Q: What does HSE06 give for the neutral V_O defect in Ra2CaSeO6 [Fm-3m, No. 225] (40-atom supercell, elemental reference states) (remark: doubtful: it includes the strain energy of another functional's geometry)?
A: The defect formation energy is 3.04 eV.

Task: estimate the SOGGA result for the neutral Sc_Ga defect in ScZrCu4Ga2 [P-6m2, No. 187] (32-atom supercell, elemental reference states) (remark: doubtful: it includes the strain energy of another functional's geometry).
Answer: defect formation energy 1.28 eV

Q: What does PBEsol give for the neutral As_i defect in USAs [P4/nmm, No. 129] (24-atom supercell, elemental reference states)?
A: The defect formation energy is 3.35 eV.

Task: estimate the MS1 result for the neutral V_Ru defect (site 1 of 2) in Y5Ru2Au [Fmmm, No. 69] (32-atom supercell, elemental reference states) (remark: doubtful: it includes the strain energy of another functional's geometry).
Answer: defect formation energy 0.95 eV